{"formula": "Hg6Zn11FeSe18", "sg": "P31m", "xc": "MS-PBEl", "max. atomic spin moment ms [Bohr magnetons]": 3.421}
{"formula": "Mo3PtSe2S2Te4", "sg": "No. 8", "xc": "LDA", "remark": "doubtful: it includes the strain energy of another functional's geometry", "Mo3PtS4Te4–Mo3PtSe4Te4 mixing energy (R3m endmembers as reference) [meV atom⁻¹]": 5.668}
{"formula": "In2AlSb3", "sg": "No. 59", "case": "(100) face, 7.5 Å film", "xc": "r2SCAN", "remark": "doubtful: it includes the strain energy of another functional's geometry", "specific surface energy [J/m²]": 0.47}
{"formula": "BaLaAu2Zn2", "sg": "No. 164", "case": "In incorporated on the Zn sublattice, 1 in 8", "xc": "AM05", "remark": "doubtful: it includes the strain energy of another functional's geometry", "substitution energy [eV]": -0.17}
{"formula": "Ti5Hf2C2N5", "sg": "P-1", "case": "neutral N vacancy (next to 6 Ti), 28-atom cell, from the pure elements", "xc": "LDA", "remark": "doubtful: it includes the strain energy of another functional's geometry", "defect formation energy [eV]": 3.47}
{"formula": "Tl2RuCl2Br4", "sg": "No. 12", "case": "(110) face, 17.0 Å film", "xc": "HSE06", "calculated VBM–CBM gap [eV]": 1.17}
{"formula": "Sc2HfB6", "sg": "P6/mmm", "case": "(10-10) surface, 9.4 Å film", "xc": "PBEsol", "electronic density of states near the Fermi level (within about 0.2 eV) [states/eV per atom]": 0.297}
{"formula": "Ge3Si3N8", "sg": "P3", "case": "neutral Ge vacancy (site 1 of 2), 28-atom cell", "xc": "r2SCAN", "cell spin magnetic moment [Bohr magnetons]": 4}
{"formula": "Ba2CuO2ClBr", "sg": "Fmm2", "xc": "r2SCAN", "calculated VBM–CBM gap [eV]": 0.00}
{"formula": "InSiS3", "sg": "No. 162", "xc": "HSE06+D3(BJ)", "calculated widest gap in the density of states around EF [eV]": 2.150, "calculated E_LUMO − E_HOMO [eV]": 2.150}
{"formula": "CoPdSi", "sg": "No. 129", "xc": "LDA", "electronic density of states near the Fermi level (within about 0.4 eV) [states/eV per atom]": 0.852}
{"formula": "ordered InAs0.4Sb0.6", "sg": "No. 8", "case": "neutral In-on-Sb antisite defect (site 1 of 2), 30-atom cell, from the pure elements", "xc": "BEEF-vdW", "remark": "doubtful: it includes the strain energy of another functional's geometry", "defect formation energy [eV]": 1.43}
{"formula": "ZrGaSe", "sg": "No. 129", "case": "(100) face, 5.5 Å film", "xc": "r2SCAN", "E_vac − EF [eV]": 4.03}
{"formula": "Hf3ZrNi2Ge2Si2", "sg": "No. 8", "xc": "PBEsol", "E_f [eV per atom]": -0.89}
{"formula": "TiTaMo2", "sg": "No. 63", "case": "(001) face, 4.5 Å film", "xc": "PBEsol", "calculated VBM–CBM gap [eV]": 0.00}
{"formula": "Fe8Co2Si", "sg": "C2/m", "xc": "HSE06", "electronic density of states near the Fermi level (within about 0.4 eV) [states/eV per atom]": 0.300, "spin polarisation near the Fermi level [%]": -30.27, "max. atomic spin moment ms [Bohr magnetons]": 3.075}